Formula, Symmetry, Theory, Result
SrRhSn2, "Cmcm, no. 63", r²SCAN, average QTAIM charge of Sr 1.36 e; average QTAIM charge of Rh -1.11 e; average QTAIM charge of Sn -0.13 e
Al2TeSeCl2, "Cm, no. 8", r²SCAN+rVV10, average QTAIM charge of Al 2.24 e; average QTAIM charge of Te -1.33 e; average QTAIM charge of Se -1.48 e; average QTAIM charge of Cl -0.84 e
CsLi2TlBr6, P1, r²SCAN+rVV10, average QTAIM charge of Cs 0.87 e; average QTAIM charge of Li 0.90 e; average QTAIM charge of Tl 1.16 e; average QTAIM charge of Br -0.64 e
MnInF3, "P-1, no. 2", r²SCAN+U+rVV10, average QTAIM charge of Mn 1.64 e; average QTAIM charge of In 0.89 e; average QTAIM charge of F -0.84 e